HgCaNa₂ in #99
functional: r2SCAN+rVV10
formation energy from the elements: -0.25 eV atom⁻¹

Si₃H in #164
functional: r2SCAN+D3
formation energy from the elements: 0.04 eV atom⁻¹